HISS predicts that interstitial molecular O2 in amorphous indium zinc oxide (In:Zn = 1:5) (at a site beside a void where it rests at charge 0 as a triplet O2 molecule, with O bonded to Zn at 2.27 Å, and O bonded to Zn at 2.34 Å, Zn at 2.50 Å, Fermi level at the conduction band minimum, against O2 gas) (remark: a learned potential made the glass; not checked against measurements, and a related check on crystals missed; without dispersion; one site in one model) has an energy required to form the defect in charge state 0 of 1.54 eV, an energy required to form the defect in charge state -1 of -0.29 eV and an energy required to form the defect in charge state -2 of -1.00 eV.
HISS predicts that a near-interfacial V_O center in the Al2O3 (amorphous)/β-Ga2O3(-201) stack (3.4 Å into the amorphous Al2O3 from interface 2, at a site bonded to 3 Al, Fermi level at the VBM of β-Ga2O3, against O2 molecules) (remark: one site in one model; a nearby site is lower; a lower state of another sort isn't counted; a lower structure may be missing; not checked against measurements) has a formation energy of the +2 charge state of -2.97 eV.
r²SCAN+rVV10//rev-vdW-DF2 predicts that CH3N(CH2)CH2 adsorbed on Mo(110) (remark: the same calculation in rev-vdW-DF2 missed its lab check) has a formation energy w.r.t. CH4(g) + NH3(g) + H2(g) of 1.81 eV.
HSE06 (relaxed in HSE06) predicts that low-density amorphous InGaZnO4 (mass density 5.24 g/cm³) containing an F_i defect (fluoride when the charge is -1, F bridging Ga, In and In at 1.96, 2.38 and 2.54 Å respectively, Fermi level at the CB minimum, chemical potential set by ½F2) (remark: a learned potential made the glass; not checked against measurements; one site in one model) has an energy required to form the defect in charge state -1 of -3.23 eV.
HSE06 (relaxed in HSE06) predicts that O at an interstitial site in amorphous In-Ga-Zn oxide (In:Ga:Zn = 2:1:3 at. ratio) (at a site where it rests at charge 0 as a peroxide ion, with O bonded to Zn at 1.99 Å, Zn at 2.01 Å, Zn at 2.41 Å, and O bonded to Zn at 2.05 Å, Zn at 2.18 Å, In at 2.27 Å, Fermi level at the conduction band minimum, against ½O2) (remark: a learned potential made the glass; not checked against measurements, and a related check on crystals missed; one site in one model; includes a lasting rearrangement of the glass) has an energy required to form the defect in charge state 0 of 0.85 eV and an energy required to form the defect in charge state -2 of -0.27 eV.
r²SCAN+rVV10//rev-vdW-DF2 gives TaNBr adsorbed on N-terminated ε-TaN(10-11) (remark: the same calculation in rev-vdW-DF2 missed its lab check) an energy of formation from Ta(s), HBr(g), NH3(g) and H2(g) of -3.22 eV.
DFT (PBEsol) gives a rhodium vacancy on the (311) face of fcc rhodium (ideal truncation of the bulk crystal) (remark: not checked against measurements) a ΔEf (bulk reference) of 0.52 eV.
rev-vdW-DF2 gives C2H5 adsorbed on the Co/Si-terminated CoSi(100) surface (remark: this method missed its lab check) a formation energy w.r.t. CH4(g) + H2(g) of 0.75 eV.